LaAg$_2$In (P6$_3$/mmc); DFT (r2SCAN); permittivity at 633 nm (ε1): -3.9; permittivity at 633 nm (ε2): 14
Pd$_2$Ag$_3$Au (P$\bar{3}$m1); DFT (r2SCAN); permittivity at 633 nm (ε1): -12; permittivity at 633 nm (ε2): 16
Fe$_2$Rh$_3$Al (Cmmm); DFT (r2SCAN); permittivity at 633 nm (ε1): 6.1; permittivity at 633 nm (ε2): 26
Au$_4$In$_2$Sn (R$\bar{3}$m); DFT (r2SCAN); permittivity at 633 nm (ε1): -30; permittivity at 633 nm (ε2): 16
WIrPt (Imm2); DFT (r2SCAN); permittivity at 633 nm (ε1): 12; permittivity at 633 nm (ε2): 33
Nb$_4$SiC$_2$ (Cmcm); DFT (r2SCAN); permittivity at 633 nm (ε1): 0.65; permittivity at 633 nm (ε2): 29
Zr$_3$PdPt$_2$ZnIn$_2$ (Amm2); DFT (r2SCAN); permittivity at 633 nm (ε1): 4.1; permittivity at 633 nm (ε2): 29
RbPtP (P$\bar{6}$m2); r2SCAN+rVV10; permittivity at 633 nm (ε1): -9.1; permittivity at 633 nm (ε2): 6.9